Simulation summary

PBEsol+D3(BJ) gives Au2Ba2O8Sr3 (Fmm2) an average electron effective mass of 0.55 m_0. optB88-vdW predicts that HfZrSnS6 (R3) has an average electron effective mass of 0.57 m_0. HSE06 predicts that ordered Hg0.5Mg0.25Zn0.25Se (I-4) has an average electron effective mass of 0.11 m_0. LDA predicts that ordered Cd0.5Hg0.5Ge0.5Si0.5P2 (I-4) has an average electron effective mass of 0.18 m_0. TPSS gives Br2I2K2Pt (Cmmm) an average electron effective mass of 0.53 m_0. MS2 gives ordered Cd0.8Hg0.2S (Imm2) an average electron effective mass of 0.12 m_0. rVV10 predicts that a two-dimensional structure of GaHgITe (P3m1) (layer count 1) has an average electron effective mass of 0.12 m_0. PBEsol gives Ga2Ge3O15Sc4 (Cc) an average electron effective mass of 0.46 m_0. MS-PBEl predicts that ClFRb (I4/mmm) has an average electron effective mass of 1.86 m_0. r²SCAN predicts that NbO10Ta2V (Pm) has an average electron effective mass of 1.21 m_0. PBEsol predicts that Mg5S4Se2Sr (C2) (remark: doubtful) has an average electron effective mass of 0.42 m_0. rVV10 predicts that ordered W0.4Mo0.6S2 (Cm) (remark: doubtful) has an average electron effective mass of 0.71 m_0.